First-principles data

| Crystal | Space group | System | Functional | Remark | Result |
|---|---|---|---|---|---|
| Nb2O5 in non-crystalline form | - | reaction Nb-O + CH3OH → Nb-OCH3 + H-O of one molecule with one Nb-O bond, at a typical 2.15 Å bond making Nb–O–Nb angles of 118° and 131°, target Nb bonded to 6 O, leaving O to 3 Nb | transition-state theory on r2SCAN+rVV10 | not checked against measurements; a learned potential made the glass; other bonds change too; may be several orders of magnitude too high; the search is unsure in glasses with a metal; the attacked bond doesn't fully break; no tunnelling or back reaction | log₁₀ of the pseudo-first-order rate constant per bond in s⁻¹, in equilibrium with gas at 1 bar and 25 °C -27.0 |
| PtAl2 | Fm-3m | solute K atoms, element-rich limits at μi = μi(pure element) or where a vacancy formation energy reaches zero, other compounds neglected | PBEsol on r2SCAN geometries | the same calculation in r2SCAN missed its lab check; this route is in doubt | Q (V_Al mechanism, equilibrium, Pt-rich, from the most stable site) 1.32 eV; equilibrium Ea for Al-vacancy-assisted diffusion from the ground-state site, Al-rich 3.42 eV |
| gaseous HfCp2(OMe)2 | - | name: bis(cyclopentadienyl)dimethoxohafnium | G0W0@ωB97X-D3(BJ)//ωB97X-D3(BJ) | not checked against measurements | binding energy of occupied level 19, counted from the highest, with levels of like energy grouped 29.2 eV |
| reaction Ir(acac)(CO)2* → Ir(CO)2* + acac* on Ir(211) precovered with 1.6 acac per nm² | - | 1.82 nm² cell, acac: acetylacetonate | harmonic transition-state theory on rev-vdW-DF2 | this method missed its lab check on clean surfaces' barriers; the layer rearranges into a higher form than its reference, and a lower one may exist; the layer has a lower arrangement that the search missed; the barrier may be too high, as the path starts above the reactants' lowest state; the search may have missed a lower arrangement of the layer; may be too fast, as any rise to the separated fragments isn't counted | 200 °C forward rate constant, log10(k/s⁻¹) 8.8; 300 °C forward rate constant, log10(k/s⁻¹) 9.4; 400 °C forward rate constant, log10(k/s⁻¹) 9.8 |
| tetragonal SrTiO3 | - | substitutional Ir on the Ti site (Ir_Ti), charge +1, spin 1, about C1 symmetry, nucleus: Ti with 6 O at 1.86 to 2.11 Å, 3.99 Å from the atom with the most spin, mean of 2 alike | r2SCAN on HSE06 geometries | not checked against measurements; some of the distortion may be the host's own | ⁴⁷Ti quadrupolar coupling constant 17.8 MHz |
| gas-phase abstraction Co(acac)2 + NH2 → Co(CH3C(O)CHC(CH2)O)(acac) + NH3 | - | acac: acetylacetonate | transition-state theory with Eckart tunneling on ωB97M-V//ωB97X-D3(BJ) | not checked against measurements | log10 of the per-collision reaction probability at 100 °C in the high-pressure limit -7.0; log10 of the per-collision reaction probability at 200 °C in the high-pressure limit -6.5; log10 of the per-collision reaction probability at 300 °C in the high-pressure limit -6.1; log10 of the per-collision reaction probability at 400 °C in the high-pressure limit -5.8 |
| 4H-SiC | - | substitutional La on the C site (La_C), 4H polytype, off-center La on the hexagonal C site, charge state +3, free-carrier scattering neglected, defect concentration 1×10²⁰ cm⁻³, directionally averaged | HSE06 (partly with r2SCAN force constants) + T-matrix and Boltzmann transport | the same calculation in r2SCAN missed its lab check on dopants that give free carriers; the defect's scattering is probably a little low; from a small supercell, whose images affect the defect strongly | lattice thermal conductivity κL at 200 K 146 W/(m·K); lattice thermal conductivity κL at 400 K 85.3 W/(m·K); lattice thermal conductivity κL at 600 K 65.7 W/(m·K) |
| hafnon (HfSiO4) | - | B–P defect pair (B_Si–P_Si), charge 0, Cs symmetry, local vibrational mode: the highest of 6 | PBEsol at r2SCAN's lattice | its lab check passed, but had no case like this; may lie within the host's longitudinal optical band | wave number within the harmonic approximation 1117 cm⁻¹ |
| Si2CN4 | Aea2 | Ta interstitial defect (Ta_i) | HSE06 | a lower state may be missing; a charge may not be stable; this method missed its lab check on levels | 0–0 transition energy for electron capture starting from charge state 0 3.00 eV; Franck–Condon relaxation energy on electron trapping by the 0 charge state 1.12 eV; mean phonon energy Eph for capture of an electron by the 0 charge state 88 meV; HR factor S, lower limit (e⁻ capture, charge state 0) 12.7; classical electron capture barrier for charge state 0 0.79 eV; PL band maximum ħω_max for radiative capture of a CBM electron in charge state 0 1.88 eV |
| MoC | P-6m2 | Cd interstitial defect (Cd_i) | PBEsol on r2SCAN geometries | not checked against measurements; it pushes an atom of C off its site | dissolution energy of Cd, referenced to bulk Cd 11.90 eV |
| AlN(0001), with NH2 on three in four of the top Al atoms and NH3 on the rest, after adsorbing 4.0 HF per nm² | - | reaction HF(g) → HF(surface, split or whole), 1.00 nm² cell | RPBE//r2SCAN+rVV10 | not checked against measurements; the polar slab has an unscreened field | mean reaction energy between 2.0 nm⁻² and this coverage -1.44 eV |
| BN | P6_3/mmc | hexagonal layered structure, (0001) plane sheared in [2-1-10], with the other stresses fully relaxed | rev-vdW-DF2 | - | τ_true(γ = 1.4%) 0.08 GPa; τ_true(γ = 3.5%) 0.18 GPa; τ_true(γ = 7%) 0.32 GPa; τ_true(γ = 8.8%) 0.35 GPa; τ_true(γ = 10.5%) 0.36 GPa; τ_true(γ = 12.2%) 0.36 GPa |